Computed values

[r2SCAN+rVV10] L12 Fe3Pd(111) surface (space group No. 221), 8.5 Å film (remark: doubtful: it includes the strain energy of another functional's geometry): surface energy σ = 2.33 J m⁻²
[DFT (PBE)] AlBAsSb (space group R3m), (11-20) surface, 3.9 Å film: surface energy σ = 0.58 J m⁻²
[RPBE] Zn5S3Se2(11-20) surface (space group No. 160), 7.9 Å film (remark: doubtful: it includes the strain energy of another functional's geometry): surface energy σ = 0.28 J m⁻²
[MACE-MPA-0 (machine-learned potential)] CrB-type NbB (space group Cmcm), (001) surface, 7.9 Å film: surface energy σ = 2.90 J m⁻²